According to HISS+SOC, the (010) facet of Sr2CeO4 (distrontium cerate) (Pbam) (thickness t = 15.4 Å) has a calculated smallest valence-to-conduction band gap at the same k-point of 4.695 eV. According to vdW-DF-cx, a Ti3Zr2C2N3(100) slab (C2/m) (thickness t = 17.9 Å) has a work function Φ of 3.51 eV. According to rev-vdW-DF2, a H_i[0] center in GaAl6As6Sb (Cm) (42-atom cell, μi = μi(pure element)) (remark: doubtful: it includes the strain energy of another functional's geometry) has a formation enthalpy of 1.48 eV. At the HSE06 level, the (110) surface of LiCl (F-43m) (15.4 Å film) shows a calculated smallest valence-to-conduction band gap at the same k-point of 7.197 eV. When bulk LiCl (NaCl structure, Fm-3m) is measured, the band gap is 9.4 eV.